Relaxed structures from a DFT study of Ge on Al's site next to Zr on Al's site in AlN (P63mc)

They can include metastable forms and reference structures, such as a clean host or a free molecule. Learned potentials proposed many of the starting structures, and made any amorphous part.

A periodic cell (Al148GeN150Zr, charge +2), relaxed in DD-r2SCAN (23.6% exact exchange):
300
Lattice="15.468 0 0 -7.734 13.3956 0 0 0 14.8518" pbc="T T T"
Al -0.025 1.79 0.001
Al 2.998 1.792 0.011
Al 9.363 1.792 0.005
Al 12.391 1.788 0
Al 4.605 4.539 0.006
Al 7.778 4.541 0.004
Al -3.091 7.134 -0.001
Al 3.083 7.161 0.001
Al 9.29 7.159 0
Al -4.649 9.777 0.01
Al -1.548 9.784 0.007
Al 1.556 9.807 0.003
Al 7.727 9.822 0
Ge -3.136 12.435 0.01
Al -6.227 12.507 0.006
Al 0.054 12.455 0.013
N 0 1.785 1.89
N 3.094 1.78 1.888
N 9.28 1.784 1.889
N 12.375 1.786 1.89
N -1.546 4.465 1.887
N 1.55 4.462 1.886
N 4.641 4.466 1.889
N 7.733 4.467 1.888
N 10.826 4.464 1.888
N -3.093 7.145 1.888
N -0.001 7.144 1.887
N 3.091 7.145 1.89
N 6.187 7.144 1.889
N 9.283 7.147 1.89
N -4.639 9.823 1.891
N -1.55 9.827 1.887
N 1.544 9.823 1.891
N 4.638 9.823 1.888
N 7.735 9.823 1.889
N -6.184 12.502 1.888
N -3.099 12.498 1.872
N -0.005 12.503 1.888
N 3.09 12.503 1.888
N 6.187 12.503 1.887
N 6.185 1.785 1.956
Al 1.532 0.892 2.49
Al 4.61 0.901 2.529
Al 7.768 0.879 2.522
Al 10.838 0.89 2.483
Al 13.919 0.892 2.479
Al -0.003 3.574 2.477
Al 3.089 3.579 2.486
Al 6.189 3.615 2.52
Al 9.286 3.576 2.485
Al 12.376 3.573 2.476
Al -1.546 6.249 2.476
Al 1.545 6.252 2.476
Al 4.638 6.264 2.483
Al 7.735 6.263 2.483
Al 10.829 6.251 2.477
Al -3.094 8.922 2.485
Al 0.004 8.923 2.48
Al 3.095 8.931 2.479
Al 6.185 8.933 2.476
Al 9.274 8.927 2.483
Al -4.674 11.587 2.502
Al -1.525 11.59 2.501
Al 1.558 11.601 2.486
Al 4.641 11.608 2.475
Al 7.724 11.606 2.479
N 1.548 0.892 4.372
N 4.636 0.884 4.386
N 7.736 0.89 4.389
N 10.825 0.894 4.369
N 13.921 0.892 4.366
N 0.001 3.571 4.364
N 3.097 3.567 4.372
N 6.186 3.575 4.388
N 9.277 3.57 4.372
N 12.374 3.572 4.364
N 4.64 6.249 4.369
N -1.547 6.251 4.364
N 1.546 6.25 4.364
N 7.734 6.25 4.369
N 10.827 6.251 4.365
N -3.094 8.932 4.368
N -0.003 8.932 4.366
N 3.092 8.931 4.366
N 6.187 8.931 4.364
N 9.282 8.932 4.367
N -4.635 11.612 4.372
N -1.553 11.615 4.373
N 1.541 11.611 4.37
N 4.639 11.61 4.363
N 7.736 11.61 4.365
Al -0.005 1.788 4.954
Al 3.085 1.788 4.974
Al 6.189 1.787 4.974
Al 9.288 1.788 4.97
Al 12.376 1.788 4.952
Al -1.547 4.465 4.951
Al 1.543 4.467 4.953
Al 4.636 4.471 4.97
Al 7.739 4.47 4.969
Al 10.83 4.466 4.952
Al -3.093 7.141 4.953
Al -0.001 7.142 4.952
Al 3.09 7.146 4.952
Al 6.186 7.147 4.954
Al 9.283 7.144 4.954
Al -4.641 9.817 4.96
Al -1.548 9.817 4.96
Al 1.547 9.82 4.954
Al 4.64 9.824 4.951
Al 7.731 9.823 4.953
Al -6.194 12.503 4.961
Al -3.096 12.497 4.986
Al 0.003 12.499 4.975
Al 3.095 12.502 4.955
Al 6.185 12.502 4.952
N 0 1.786 6.842
N 12.374 1.786 6.84
N -1.547 4.465 6.839
N 1.546 4.465 6.841
N 10.828 4.465 6.84
N -3.094 7.144 6.841
N -0.001 7.144 6.84
N 3.092 7.144 6.84
N 6.186 7.145 6.841
N 9.281 7.144 6.841
N -4.64 9.824 6.845
N -1.548 9.824 6.845
N 1.545 9.823 6.842
N 4.639 9.824 6.839
N 7.733 9.824 6.841
N -6.188 12.501 6.846
N 3.093 12.502 6.842
N 6.186 12.502 6.84
N 3.095 1.784 6.859
N 6.185 1.785 6.862
N 9.278 1.785 6.857
N 4.641 4.464 6.857
N 7.732 4.464 6.856
N -3.095 12.504 6.868
N -0.002 12.504 6.86
Al 1.539 0.891 7.429
Al 4.64 0.896 7.449
Al 7.734 0.894 7.445
Al 10.833 0.891 7.426
Al 13.919 0.892 7.424
Al -0.003 3.573 7.425
Al 3.087 3.577 7.43
Al 6.187 3.574 7.443
Al 9.286 3.576 7.429
Al 12.375 3.573 7.424
Al -1.547 6.25 7.425
Al 1.545 6.252 7.424
Al 4.639 6.258 7.425
Al 7.733 6.258 7.426
Al 10.828 6.251 7.425
Al -3.094 8.926 7.427
Al 0.001 8.927 7.426
Al 3.094 8.93 7.423
Al 6.185 8.932 7.424
Al 9.277 8.929 7.425
Al -4.649 11.604 7.433
Al -1.545 11.602 7.436
Al 1.552 11.605 7.428
Al 4.641 11.608 7.425
Al 7.729 11.607 7.426
N 1.541 0.89 9.318
N 10.831 0.89 9.315
N 13.92 0.891 9.313
N -0.001 3.572 9.316
N 3.088 3.575 9.318
N 6.187 3.569 9.348
N 9.286 3.575 9.316
N 12.375 3.572 9.315
N -1.547 6.251 9.316
N 1.545 6.251 9.315
N 4.639 6.257 9.314
N 7.733 6.257 9.314
N 10.828 6.252 9.316
N -3.094 8.928 9.319
N 0 8.928 9.317
N 3.094 8.931 9.313
N 6.186 8.932 9.314
N 9.278 8.93 9.315
N -4.648 11.605 9.323
N -1.546 11.602 9.325
N 1.55 11.607 9.317
N 4.64 11.609 9.315
N 7.731 11.609 9.317
N 4.643 0.896 9.355
N 7.729 0.896 9.351
Al -0.008 1.788 9.895
Al 3.074 1.795 9.888
Al 6.189 1.79 9.925
Al 9.298 1.793 9.889
Al 12.378 1.788 9.895
Al -1.548 4.465 9.897
Al 1.539 4.47 9.899
Al 4.627 4.479 9.887
Al 7.748 4.478 9.887
Al 10.834 4.468 9.898
Al -3.093 7.14 9.897
Al -0.001 7.141 9.897
Al 3.09 7.148 9.894
Al 6.186 7.149 9.896
Al 9.283 7.146 9.894
Al -4.644 9.813 9.893
Al -1.546 9.811 9.897
Al 1.549 9.818 9.895
Al 4.639 9.823 9.896
Al 7.73 9.822 9.896
Al -6.197 12.501 9.895
Al -3.098 12.486 9.88
Al 0.006 12.488 9.888
Al 3.098 12.501 9.897
Al 6.184 12.503 9.896
N -0.007 1.788 11.787
N 3.072 1.792 11.784
N 9.3 1.794 11.78
N 12.379 1.789 11.786
N -1.547 4.466 11.79
N 1.543 4.466 11.794
N 4.623 4.482 11.779
N 7.752 4.482 11.778
N 10.832 4.467 11.792
N -3.092 7.142 11.791
N -0.002 7.143 11.791
N 3.087 7.149 11.786
N 6.187 7.147 11.789
N 9.287 7.148 11.786
N -4.642 9.815 11.789
N -1.548 9.818 11.796
N 1.546 9.818 11.787
N 4.639 9.824 11.788
N 7.733 9.823 11.789
N -6.19 12.5 11.795
N -3.1 12.479 11.779
N 0.001 12.482 11.785
N 3.093 12.502 11.791
N 6.186 12.503 11.79
N 6.182 1.788 11.897
Al 4.583 0.861 12.286
Al 7.792 0.865 12.313
Al 6.188 3.647 12.309
Al -4.656 11.591 12.33
Al -1.547 11.597 12.33
Al 1.522 0.892 12.365
Al 10.847 0.891 12.367
Al 13.918 0.892 12.37
Al -0.005 3.573 12.371
Al 3.086 3.58 12.362
Al 9.29 3.579 12.365
Al 12.378 3.573 12.371
Al -1.546 6.249 12.371
Al 1.545 6.254 12.37
Al 4.632 6.272 12.366
Al 7.74 6.271 12.366
Al 10.829 6.252 12.371
Al -3.096 8.92 12.368
Al 0.005 8.923 12.368
Al 3.094 8.931 12.37
Al 6.184 8.934 12.371
Al 9.275 8.928 12.367
Al 1.561 11.593 12.365
Al 4.642 11.607 12.371
Al 7.724 11.605 12.368
N 4.489 0.776 14.217
N 7.868 0.819 14.22
N 6.192 3.744 14.213
N 1.51 0.883 14.261
N 10.861 0.885 14.261
N 13.921 0.888 14.262
N 0.002 3.571 14.265
N 3.11 3.559 14.266
N 9.274 3.571 14.266
N 12.376 3.572 14.265
N -1.546 6.252 14.264
N 1.548 6.251 14.265
N 4.628 6.288 14.26
N 7.746 6.291 14.259
N 10.827 6.254 14.265
N -3.095 8.93 14.266
N -0.002 8.935 14.265
N 3.093 8.934 14.262
N 6.186 8.938 14.263
N 9.279 8.939 14.261
N -4.647 11.585 14.263
N -1.573 11.625 14.268
N 1.559 11.583 14.26
N 4.643 11.606 14.263
N 7.733 11.604 14.262
Zr 6.195 1.808 14.753
Al -1.546 4.467 14.85
Al 1.539 4.47 14.849
Al -0.001 7.139 14.849
Al 6.186 7.162 14.849
Al 4.64 9.824 14.85
Al 3.107 12.495 14.848
Al 6.182 12.501 14.848
Al 10.838 4.47 14.85

A periodic cell (Al148GeN150Zr), relaxed in DD-r2SCAN (23.6% exact exchange):
300
Lattice="15.468 0 0 -7.734 13.3956 0 0 0 14.8518" pbc="T T T"
Al -0.011 1.78 0.004
Al 9.28 1.769 0.006
Al 12.365 1.771 0.006
Al 10.824 4.458 0.001
Al 9.278 7.143 0
Al 4.624 9.832 0.006
Al 7.726 9.825 0.001
Ge 2.976 12.435 0.018
Al 6.169 12.503 0.006
N 1.573 9.685 1.808
N -0.107 12.595 1.808
N -0.005 1.784 1.896
N 3.089 1.79 1.887
N 6.173 1.814 1.881
N 9.305 1.777 1.908
N 12.391 1.821 1.893
N -1.54 4.471 1.884
N 1.547 4.46 1.887
N 4.639 4.465 1.886
N 7.734 4.467 1.886
N 10.83 4.47 1.895
N -3.091 7.147 1.887
N -0.005 7.123 1.878
N 3.11 7.118 1.881
N 6.189 7.144 1.886
N 9.283 7.146 1.89
N -4.637 9.825 1.887
N -1.534 9.831 1.874
N 4.644 9.85 1.908
N 7.739 9.824 1.895
N -6.179 12.507 1.884
N -3.115 12.51 1.878
N 6.225 12.501 1.893
Zr 1.668 11.68 2.331
Al 1.545 0.895 2.474
Al 4.634 0.901 2.467
Al 13.915 0.89 2.496
Al 7.711 0.952 2.48
Al 0 3.57 2.474
Al 3.093 3.572 2.472
Al 6.182 3.588 2.475
Al 9.28 3.586 2.483
Al 12.391 3.598 2.483
Al -1.548 6.248 2.472
Al 1.55 6.243 2.467
Al 4.651 6.24 2.475
Al 7.738 6.254 2.473
Al 10.829 6.256 2.477
Al -3.09 8.933 2.467
Al -0.008 8.895 2.462
Al 3.132 8.882 2.48
Al 6.198 8.924 2.483
Al 9.286 8.93 2.477
Al -4.644 11.611 2.472
Al -1.582 11.621 2.462
Al 7.764 11.611 2.483
Al 10.888 1.033 2.658
Al 4.792 11.593 2.658
N 3.349 12.651 2.792
N 1.553 0.896 4.366
N 4.642 0.898 4.359
N 7.736 0.907 4.369
N 13.924 0.895 4.39
N 0.005 3.577 4.366
N 3.096 3.574 4.363
N 6.187 3.58 4.366
N 9.268 3.606 4.37
N 12.397 3.609 4.373
N 4.646 6.248 4.366
N -1.54 6.262 4.362
N 1.552 6.251 4.359
N 7.739 6.255 4.363
N 10.833 6.26 4.366
N -3.084 8.936 4.357
N 0.009 8.925 4.35
N 3.106 8.926 4.369
N 6.21 8.903 4.37
N 9.29 8.932 4.366
N -4.628 11.611 4.362
N -1.547 11.62 4.35
N 7.777 11.611 4.373
N 10.833 1.077 4.538
N 4.802 11.523 4.538
N 1.506 11.586 4.46
Al 3.173 12.549 4.77
Al 3.096 1.79 4.949
Al 1.551 4.466 4.949
Al 0.006 7.144 4.946
Al -3.088 7.15 4.947
Al -4.633 9.826 4.947
Al -1.537 9.83 4.937
Al -3.091 12.509 4.946
Al 0.009 1.792 4.956
Al 6.182 1.795 4.952
Al 9.255 1.842 5.012
Al 12.414 1.845 5.023
Al -1.532 4.485 4.958
Al 4.64 4.465 4.953
Al 7.729 4.481 4.956
Al 10.832 4.473 4.955
Al 3.098 7.136 4.952
Al 6.198 7.133 4.956
Al 9.285 7.147 4.951
Al 1.551 9.808 4.979
Al 4.676 9.774 5.012
Al 7.743 9.824 4.955
Al -6.163 12.507 4.958
Al -0.012 12.515 4.979
Al 6.258 12.508 5.023
N 0.014 1.795 6.847
N 3.095 1.789 6.839
N 6.179 1.794 6.84
N -1.538 4.476 6.847
N 1.55 4.466 6.839
N 4.64 4.465 6.842
N 7.731 4.474 6.846
N 10.83 4.47 6.847
N -3.091 7.148 6.838
N 0.003 7.144 6.835
N 3.096 7.134 6.84
N 6.192 7.138 6.846
N 9.282 7.146 6.843
N -4.637 9.825 6.838
N -1.543 9.826 6.828
N 7.739 9.824 6.847
N -6.174 12.506 6.847
N -3.093 12.506 6.835
N 3.113 12.515 6.788
N 9.254 1.811 6.886
N 12.411 1.814 6.894
N 1.552 9.805 6.857
N 4.648 9.789 6.886
N -0.013 12.517 6.857
N 6.229 12.521 6.894
Al 1.553 0.895 7.43
Al 4.638 0.896 7.423
Al 7.722 0.905 7.437
Al 10.834 0.894 7.377
Al 0.005 3.577 7.43
Al 3.094 3.573 7.425
Al 6.187 3.577 7.428
Al 9.279 3.59 7.443
Al 12.381 3.592 7.447
Al 1.548 6.249 7.423
Al 4.644 6.249 7.428
Al -1.544 6.257 7.426
Al 7.737 6.254 7.434
Al 10.83 6.256 7.426
Al -3.091 8.932 7.418
Al -0.002 8.928 7.421
Al 3.097 8.915 7.437
Al 6.201 8.921 7.443
Al 9.286 8.931 7.426
Al -4.635 11.61 7.426
Al -1.55 11.61 7.421
Al 1.571 11.624 7.367
Al 4.644 11.615 7.377
Al 7.754 11.607 7.447
Al 13.942 0.906 7.456
N 1.546 0.893 9.321
N 4.635 0.894 9.313
N 7.721 0.902 9.317
N 10.826 0.897 9.291
N 13.929 0.898 9.336
N -0.001 3.572 9.321
N 3.092 3.572 9.316
N 6.186 3.576 9.318
N 9.279 3.586 9.327
N 12.372 3.584 9.331
N -1.55 6.25 9.315
N 1.545 6.247 9.313
N 4.642 6.249 9.318
N 7.734 6.252 9.324
N 10.826 6.254 9.318
N -3.099 8.928 9.308
N -0.013 8.921 9.305
N 3.094 8.916 9.317
N 6.198 8.923 9.327
N 9.282 8.928 9.318
N -4.644 11.608 9.315
N -1.562 11.604 9.305
N 1.54 11.606 9.283
N 4.643 11.607 9.291
N 7.743 11.603 9.331
Al 3.092 12.502 9.846
Al 0.002 1.788 9.911
Al 3.09 1.786 9.901
Al 6.178 1.79 9.898
Al 9.282 1.789 9.874
Al 12.37 1.787 9.884
Al -1.547 4.466 9.906
Al 1.545 4.463 9.901
Al 4.638 4.464 9.9
Al 7.732 4.467 9.907
Al 10.826 4.471 9.909
Al -3.096 7.144 9.898
Al -0.003 7.137 9.893
Al 3.092 7.135 9.898
Al 6.187 7.142 9.907
Al 9.281 7.145 9.904
Al -4.642 9.822 9.898
Al -1.555 9.819 9.885
Al 1.542 9.814 9.856
Al 4.642 9.824 9.874
Al 7.738 9.819 9.909
Al -6.187 12.503 9.906
Al -3.102 12.504 9.893
Al -0.011 12.504 9.856
Al 6.185 12.5 9.884
N 1.537 9.791 11.742
N -0.034 12.511 11.742
N 3.072 12.491 11.741
N -0.005 1.784 11.8
N 3.086 1.786 11.792
N 6.174 1.791 11.785
N 9.277 1.786 11.768
N 12.367 1.779 11.779
N -1.552 4.457 11.796
N 1.542 4.459 11.792
N 4.636 4.463 11.79
N 7.731 4.464 11.798
N 10.822 4.464 11.798
N -3.1 7.14 11.789
N -0.008 7.128 11.78
N 3.091 7.131 11.785
N 6.184 7.143 11.798
N 9.278 7.143 11.795
N -4.647 9.821 11.789
N -1.559 9.817 11.774
N 4.638 9.821 11.768
N 7.73 9.82 11.798
N -6.197 12.503 11.796
N -3.112 12.505 11.78
N 6.177 12.5 11.779
Al 7.727 0.899 12.337
Al 10.818 0.877 12.323
Al -0.016 8.915 12.34
Al 3.095 8.922 12.337
Al -1.568 11.605 12.34
Al 1.508 11.588 12.255
Al 4.621 11.61 12.323
Al 1.54 0.892 12.379
Al 4.632 0.893 12.369
Al 13.911 0.888 12.368
Al -0.005 3.568 12.379
Al 3.09 3.57 12.374
Al 6.182 3.574 12.373
Al 9.278 3.564 12.373
Al 12.367 3.561 12.372
Al -1.556 6.242 12.371
Al 1.542 6.245 12.369
Al 4.638 6.247 12.373
Al 10.823 6.248 12.378
Al 7.732 6.251 12.378
Al -3.103 8.925 12.369
Al 6.178 8.933 12.373
Al 9.275 8.929 12.378
Al -4.653 11.607 12.371
Al 7.72 11.609 12.372
N 1.415 11.534 14.108
N 7.728 0.906 14.233
N 10.817 0.86 14.219
N -0.033 8.896 14.231
N 3.101 8.92 14.233
N -1.594 11.599 14.231
N 4.606 11.618 14.219
N 1.538 0.892 14.269
N 4.633 0.893 14.262
N 13.908 0.886 14.267
N -0.006 3.566 14.269
N 3.091 3.571 14.265
N 6.184 3.575 14.262
N 9.281 3.555 14.271
N 12.362 3.554 14.265
N -1.561 6.236 14.26
N 1.543 6.246 14.262
N 4.641 6.247 14.262
N 10.821 6.245 14.269
N 7.732 6.251 14.268
N -3.107 8.923 14.261
N 6.172 8.94 14.271
N 9.272 8.929 14.269
N -4.661 11.606 14.26
N 7.712 11.609 14.265
Al 3.085 1.786 14.849
Al 6.179 1.793 14.839
Al -1.556 4.453 14.847
Al 1.542 4.459 14.849
Al 4.638 4.464 14.848
Al 7.733 4.462 14.847
Al -3.1 7.138 14.847
Al -0.014 7.121 14.839
Al 3.095 7.134 14.839
Al 6.183 7.146 14.847
Al -4.65 9.822 14.847
Al -1.559 9.817 14.827
Al 1.524 9.756 14.755
Al -6.203 12.501 14.847
Al -3.121 12.503 14.839
Al -0.07 12.517 14.755

A periodic cell (Al148GeN150Zr, charge -1, net moment 1 μB), relaxed in DD-r2SCAN (23.6% exact exchange):
300
Lattice="15.468 0 0 -7.734 13.3956 0 0 0 14.8518" pbc="T T T"
Al 12.362 1.747 0.013
Al 3.096 1.786 -0.001
Al 6.194 1.781 0.005
Al 4.642 4.462 -0.001
Al 10.83 4.455 0.001
Al -3.091 7.142 0.001
Al -1.537 9.826 0.001
Al 1.574 9.853 0.013
Ge 3.19 12.446 0.039
N 4.64 9.628 1.808
N 6.355 12.599 1.808
N 0.018 1.819 1.883
N 3.099 1.789 1.888
N 6.193 1.782 1.897
N 9.263 1.827 1.886
N 12.357 1.784 1.915
N -1.546 4.469 1.887
N 1.547 4.464 1.888
N 4.64 4.459 1.888
N 7.727 4.469 1.884
N 10.826 4.469 1.896
N -3.095 7.145 1.891
N -0.003 7.141 1.887
N 3.073 7.112 1.883
N 6.201 7.113 1.882
N 9.282 7.143 1.888
N -4.639 9.822 1.888
N -1.551 9.822 1.896
N 1.54 9.839 1.915
N 7.733 9.824 1.877
N -6.153 12.505 1.882
N -3.101 12.505 1.884
N -0.045 12.497 1.886
Zr 4.447 11.721 2.177
Al 1.55 0.896 2.466
Al 4.643 0.893 2.473
Al 7.749 0.884 2.492
Al 13.948 0.929 2.479
Al 0.004 3.585 2.477
Al 3.093 3.572 2.472
Al 6.188 3.569 2.473
Al 9.265 3.596 2.482
Al 12.378 3.583 2.485
Al 1.537 6.241 2.477
Al 4.639 6.247 2.466
Al 7.737 6.245 2.475
Al -1.55 6.252 2.474
Al 10.827 6.254 2.478
Al -3.097 8.928 2.478
Al -0.008 8.921 2.485
Al 3.076 8.888 2.479
Al 6.197 8.896 2.469
Al 9.278 8.931 2.468
Al -4.634 11.609 2.475
Al -1.576 11.61 2.482
Al 7.768 11.618 2.469
Al 10.771 1.033 2.653
Al 1.397 11.588 2.653
N 2.797 12.673 2.808
N 1.547 0.897 4.36
N 4.633 0.895 4.366
N 7.73 0.895 4.388
N 13.923 0.912 4.371
N 0.001 3.58 4.369
N 3.091 3.573 4.364
N 6.182 3.576 4.366
N 9.256 3.611 4.373
N 12.389 3.611 4.373
N 1.54 6.246 4.369
N 4.636 6.249 4.36
N -1.553 6.254 4.364
N 7.728 6.26 4.365
N 10.823 6.259 4.368
N -3.103 8.93 4.368
N -0.027 8.898 4.373
N 3.078 8.918 4.371
N 6.185 8.921 4.359
N 9.275 8.933 4.36
N -4.652 11.609 4.365
N -1.593 11.61 4.373
N 7.74 11.615 4.359
N 10.825 1.088 4.54
N 1.376 11.514 4.54
N 4.667 11.594 4.458
Al 3.029 12.539 4.743
Al 3.09 1.789 4.947
Al 4.636 4.466 4.947
Al 6.18 7.148 4.946
Al 9.275 7.15 4.947
Al -4.648 9.825 4.947
Al 4.632 9.833 4.949
Al 7.722 9.83 4.938
Al -6.194 12.506 4.946
Al 6.175 12.504 4.949
Al 0.003 1.791 4.95
Al 6.179 1.79 4.952
Al 9.244 1.843 5.018
Al 12.403 1.84 5.007
Al -1.541 4.48 4.957
Al 1.547 4.465 4.954
Al 7.719 4.484 4.957
Al 10.823 4.471 4.954
Al -3.098 7.146 4.951
Al -0.011 7.131 4.957
Al 3.091 7.138 4.95
Al -1.554 9.824 4.954
Al 1.514 9.77 5.007
Al -3.118 12.506 4.957
Al -0.068 12.505 5.018
N 0.01 1.795 6.84
N 3.091 1.789 6.839
N 6.17 1.795 6.844
N -1.544 4.474 6.848
N 1.546 4.465 6.844
N 4.636 4.465 6.839
N 7.723 4.476 6.847
N 10.824 4.471 6.847
N -3.096 7.145 6.844
N -0.007 7.136 6.848
N 3.09 7.131 6.84
N 6.183 7.141 6.837
N 9.277 7.147 6.839
N -4.645 9.824 6.839
N -1.554 9.823 6.847
N 4.633 9.802 6.847
N 7.732 9.824 6.831
N -6.187 12.507 6.837
N -3.109 12.506 6.847
N 3.067 12.518 6.787
N 6.202 12.519 6.847
N 9.24 1.816 6.892
N 12.402 1.813 6.885
N 1.537 9.786 6.885
N -0.047 12.522 6.892
Al 4.614 11.624 7.342
Al 1.547 0.895 7.422
Al 4.633 0.895 7.428
Al 10.82 0.892 7.368
Al 13.933 0.899 7.429
Al -0.001 3.576 7.428
Al 3.092 3.573 7.425
Al 6.181 3.577 7.428
Al 9.272 3.592 7.444
Al 12.376 3.588 7.441
Al 1.543 6.249 7.428
Al 4.638 6.249 7.422
Al -1.551 6.253 7.435
Al 7.729 6.258 7.425
Al 10.824 6.255 7.427
Al -3.1 8.931 7.427
Al -0.014 8.92 7.441
Al 3.093 8.917 7.429
Al 6.183 8.931 7.413
Al 9.276 8.933 7.418
Al -4.649 11.61 7.425
Al -1.569 11.606 7.444
Al 1.543 11.616 7.368
Al 7.731 11.612 7.413
Al 7.711 0.906 7.45
N 1.55 0.895 9.312
N 4.637 0.894 9.32
N 7.72 0.9 9.329
N 10.825 0.899 9.285
N 13.932 0.901 9.312
N -0.001 3.576 9.318
N 3.093 3.572 9.317
N 6.184 3.574 9.32
N 9.28 3.587 9.328
N 12.374 3.587 9.324
N 1.543 6.249 9.318
N 4.64 6.247 9.312
N -1.549 6.252 9.325
N 7.735 6.251 9.315
N 10.827 6.254 9.318
N -3.097 8.928 9.318
N -0.014 8.923 9.324
N 3.092 8.916 9.312
N 6.197 8.922 9.301
N 9.285 8.928 9.309
N -4.64 11.608 9.315
N -1.561 11.602 9.328
N 1.54 11.608 9.285
N 4.644 11.607 9.268
N 7.745 11.605 9.301
Al 3.096 12.501 9.839
Al 0.004 1.788 9.896
Al 3.093 1.786 9.902
Al 6.182 1.789 9.909
Al 9.281 1.787 9.876
Al 12.371 1.787 9.868
Al -1.547 4.466 9.908
Al 1.546 4.465 9.901
Al 4.639 4.465 9.902
Al 7.731 4.467 9.905
Al 10.828 4.47 9.909
Al -3.096 7.145 9.905
Al -0.002 7.143 9.908
Al 3.093 7.139 9.896
Al 6.187 7.142 9.891
Al 9.281 7.145 9.898
Al -4.641 9.822 9.898
Al -1.552 9.82 9.909
Al 1.544 9.825 9.868
Al 4.642 9.82 9.853
Al 7.737 9.821 9.883
Al -6.185 12.503 9.891
Al -3.097 12.503 9.905
Al -0.001 12.501 9.876
Al 6.19 12.502 9.853
N 4.647 9.797 11.74
N 3.113 12.491 11.735
N 6.213 12.509 11.74
N 0.01 1.791 11.783
N 3.096 1.786 11.792
N 6.185 1.787 11.797
N 9.278 1.784 11.767
N 12.376 1.787 11.759
N -1.547 4.464 11.799
N 1.548 4.464 11.79
N 4.641 4.462 11.792
N 7.735 4.46 11.793
N 10.83 4.464 11.797
N -3.093 7.143 11.795
N 0 7.145 11.799
N 3.094 7.133 11.783
N 6.191 7.13 11.778
N 9.285 7.141 11.789
N -4.636 9.821 11.789
N -1.545 9.821 11.797
N 1.546 9.821 11.759
N 7.744 9.817 11.77
N -6.174 12.505 11.778
N -3.089 12.504 11.793
N 0 12.505 11.767
Al 10.83 0.88 12.315
Al 13.921 0.897 12.338
Al 3.09 8.928 12.338
Al 6.196 8.92 12.344
Al 1.558 11.613 12.315
Al 4.674 11.59 12.283
Al 7.747 11.606 12.344
Al 1.549 0.892 12.371
Al 4.642 0.893 12.379
Al 7.739 0.889 12.363
Al 0.002 3.572 12.374
Al 3.094 3.571 12.376
Al 6.188 3.57 12.379
Al 9.284 3.562 12.369
Al 12.373 3.559 12.378
Al 1.548 6.249 12.374
Al 4.642 6.249 12.371
Al 7.738 6.246 12.372
Al 10.83 6.247 12.379
Al -1.546 6.25 12.38
Al -3.09 8.93 12.379
Al 0.011 8.937 12.378
Al 9.285 8.928 12.371
Al -4.634 11.608 12.372
Al -1.537 11.611 12.369
N 4.779 11.529 14.136
N 10.816 0.882 14.192
N 13.924 0.912 14.227
N 3.078 8.918 14.227
N 6.218 8.896 14.227
N 1.55 11.624 14.192
N 7.779 11.599 14.227
N 1.55 0.893 14.263
N 4.644 0.893 14.269
N 7.737 0.891 14.261
N 12.371 3.55 14.273
N 0.002 3.576 14.261
N 3.094 3.571 14.266
N 6.189 3.568 14.269
N 9.286 3.562 14.26
N 1.544 6.247 14.261
N 4.642 6.248 14.263
N 7.745 6.238 14.259
N 10.833 6.244 14.269
N -1.546 6.25 14.269
N -3.085 8.928 14.269
N 0.017 8.943 14.273
N 9.292 8.923 14.261
N -4.624 11.605 14.259
N -1.536 11.609 14.26
Al 0.001 1.791 14.844
Al 9.285 1.775 14.849
Al -1.55 4.458 14.848
Al 7.74 4.457 14.847
Al 0.005 7.15 14.848
Al 3.089 7.141 14.844
Al 6.199 7.128 14.845
Al 9.285 7.139 14.849
Al -4.634 9.822 14.849
Al 4.651 9.752 14.786
Al 7.739 9.82 14.832
Al -6.168 12.499 14.845
Al -3.084 12.501 14.847
Al 0.011 12.503 14.849
Al 6.254 12.529 14.786
Al 1.546 4.465 14.85
